Compound & Symmetry & System & Method & Remark & Electron affinity [eV] \\
\hline
Sn7ZnO8 & Cm, #8 & 2D sheet, 2 monolayers & PBE+D3(BJ) & doubtful & 3.5 \\
4H-Ge & P63/mmc & (0001) surface, 6.7 Å film, hydrogen-capped & HSEsol & - & 3.9 \\
Ga3NAs2 & I-4m2, #119 & (100) surface plane, film thickness 3.8 Å & RPBE & - & 4.1 \\
SnGeO2 & - & sheet & PBEsol & - & 3.0 \\